DFT results

1. amorphous Si3N4 with 4.3 NH2 and 4.3 NH per nm², carrying the product of Ru(tmm)(CO)3 → Ru(tmm)(CO)2* + CO, reaction Ru(tmm)(CO)2* + H2 → Ru(tmm)(CO)2(H2) (which leaves the surface), 1.16 nm² supercell, gas pressure 10 Pa: transition-state theory on HSE06-D3(BJ)//r2SCAN+rVV10 (remark: not checked against measurements; its edge-sharing tetrahedra may be unusually reactive; one patch of a glass that a learned potential made; the slab has a lower form) Arrhenius activation energy for desorption of the gaseous product at 250 °C 0.72 eV, log10 of the first-order rate constant for desorption of the gaseous product in s⁻¹ at 250 °C 10.8
2. amorphous HfO<sub>2</sub> with 6.7 OH/nm², reaction O-H* + WCl5 → O-WCl4* + HCl, 1.19 nm² supercell, gas pressure 10 Pa: transition-state theory on optB88-vdW//r2SCAN+rVV10 (remark: not checked against measurements; one patch of a glass that a learned potential made; other bonds change too; with estimated vibrations) Arrhenius activation energy for desorption of the gaseous product at 250 °C 0.44 eV, log10 of the first-order rate constant for desorption of the gaseous product in s⁻¹ at 250 °C 12.6
3. amorphous Al<sub>2</sub>O<sub>3</sub> with 7.2 OH/nm², reaction C2H5S* + H2 → EtSH + H* at a full inhibitor layer of ethanethiol (bound by EtSH + OH* → C2H5S* + H2O; 4.5 per nm²), 1.11 nm² supercell, gas pressure 10 Pa: transition-state theory on HSE06-D3(BJ)//r2SCAN+rVV10 (remark: r2SCAN+rVV10 missed its lab check on layers' densities and losses; one patch of a glass that a learned potential made; the slab has a lower form) Arrhenius activation energy for desorption of the gaseous product at 250 °C 0.70 eV, log10 of the first-order rate constant for desorption of the gaseous product in s⁻¹ at 250 °C 9.9
4. amorphous SiO2 with 4.1 OH per nm², reaction O-H* + GaCl3 → O-GaCl2* + HCl, 1.45 nm² cell, gas at 10 Pa: transition-state theory on optB88-vdW//r2SCAN+rVV10 (remark: not checked against measurements; one patch of a glass that a learned potential made; the reference surface relaxed to a lower form; the slab has a lower form) Arrhenius activation energy for desorption of the gaseous product at 250 °C 0.30 eV, log10 of the first-order rate constant for desorption of the gaseous product in s⁻¹ at 250 °C 12.6